Computed values

When a neutral S vacancy (site 1 of 3) in Sn3Ge4S3Te4 (Cm) (42-atom cell) is calculated with rev-vdW-DF2, the theoretical maximum gap around the Fermi energy is 0.257 eV and the theoretical energy of the lowest unoccupied state relative to the highest occupied state is 0.000 eV.

We ran PBEsol on the Os_{Fe} defect in FeSi (Pm-3m, no. 221) (12.5% Os-doped) and found that its average DOS within approximately ±0.4 eV of the Fermi level is 0.434 states/eV per atom.

We ran HISS on Pd2La2O5(101) surface (P4_2/m, no. 84) (8.5 Å thick film) and found that its EA is 3.12 eV.

We ran LDA on the Sb_{Ge} defect in Co3Mn2Ge (P-3m1, no. 164) (substituted fraction x = 1/6) (remark: doubtful: it includes the strain energy of another functional's geometry) and found that its energy of substitution is 1.04 eV.

We ran r2SCAN on ZrNbSb (I4/mmm) and found that its average DOS within approximately ±0.4 eV of the Fermi level is 0.502 states/eV per atom.

We ran EAM (force field) on Co3WTa (Cc, no. 9) (remark: doubtful: it relaxed to a cell whose proportions differ from the given one's by over 8%) and found that its Hill-averaged shear modulus G_H is 79.26 GPa, its Hill Young's modulus E_H is 213.8 GPa, its maximum phonon frequency at Γ (simulation cell) is 339.3 cm-1, its enthalpy of mixing ΔH_mix from the Fdd2 end members Ta2Co3 and W2Co3 is -6.646 meV atom⁻¹, its polycrystalline Poisson's ratio ν (Hill average) is 0.349 and its longitudinal wave speed c_L in a polycrystal is 5.006 km/s.

We ran PBEsol on the Sn_{Al} defect (site 2 of 2) in ordered In0.75Al0.25N (P3m1, no. 156) (12.5% Sn-doped) and found that its theoretical energy of the lowest unoccupied state relative to the highest occupied state is 0.000 eV.

We ran r2SCAN on NiYGe (Pnma, no. 62) and found that its average DOS within approximately ±0.4 eV of the Fermi level is 0.537 states/eV per atom.

When V2Ta2CN3 (P3m1, no. 156) is calculated with PBEsol, the average DOS within approximately ±0.4 eV of the Fermi level is 0.673 states/eV per atom.

When MgAgInSe3 (Cm) is calculated with PBEsol, the Hill-averaged shear modulus G_H is 13.63 GPa, the Hill Young's modulus E_H is 37.54 GPa, the polycrystalline Poisson's ratio ν (Hill average) is 0.377, the longitudinal wave speed c_L in a polycrystal is 3.727 km/s, the v_t (polycrystal) is 1.656 km/s and the Debye temperature derived from elastic moduli is 185.6 K.

We ran LDA on a free-standing 2D crystal of InSb2Te4 (R-3m, no. 166) (2 ML) (remark: doubtful) and found that its cleavage energy is 0.46 J/m^2.

We ran PBEsol on ordered InAs0.2Sb0.8 (I-4, no. 82) and found that its elastic stiffness constant C44 is 27.80 GPa, its polycrystalline Poisson's ratio ν (Hill average) is 0.297, its empirical-model Hv is 3.194 GPa, its longitudinal wave speed c_L in a polycrystal is 3.593 km/s, its v_t (polycrystal) is 1.931 km/s and its Debye temperature derived from elastic moduli is 199.6 K.

We ran PBEsol on the Bi_{Mg} defect in pyrite-type MgO2 (substituted fraction x = 1/16) and found that its net spin magnetic moment per cell is 1 μ_B and its largest atomic spin magnetic moment is 0.432 μ_B.

We ran HSE06 on Na substituting for Hg in cinnabar (HgS) (P3221) (1 in 12) and found that its theoretical maximum gap around the Fermi energy is 1.925 eV and its theoretical energy of the lowest unoccupied state relative to the highest occupied state is 0.000 eV. When undoped HgS (α (cinnabar, hexagonal), P3121) is measured, the band gap is 2.0 eV.

When FeY2C2(001) surface (C2/m, no. 12) (11.3 Å thick film) is calculated with PBEsol, the specific surface energy is 2.04 J/m^2.

We ran HSE06 on Sn substituting for Si in HfSi2O6 (C2/c) (25% Sn) and found that its length of lattice vector a is 9.966 Å, its b-axis length is 9.336 Å, its c-axis lattice parameter is 5.523 Å, its average of the 4 shortest interatomic distances from the doping site is 1.913 Å and its volume change per atom is 5.711 %.